First-principles data

formula; space group; case; theory; remark; result
a Ge dangling bond (backed by two Ge and one O) near the interface of GeO2 on Ge(001); -; 0.9 Å into the Ge from interface 1, total charge 0, reaction: Ge-H + NH3 → Ge-NH2 + H2; HISS; "one path at one site in one model; the bonds that change differ from those named; an end point may not be fully relaxed; may include a change elsewhere in the stack; more than one step, with one saddle converged; not checked against measurements"; transition-state energy relative to the isolated neutral passivated site and gas-phase NH3 2.37 eV
silver (Ag); Fm-3m; interstitial N atom, most stable site, N next to 6 Ag, N taken from N2 gas; PBEsol on rescaled r2SCAN geometries; the same calculation in r2SCAN missed its lab check on heats of solution; "solution energy E_sol excluding zero-point energy 2.93 eV; heat of solution with the ZPE correction calculated in r2SCAN 2.92 eV"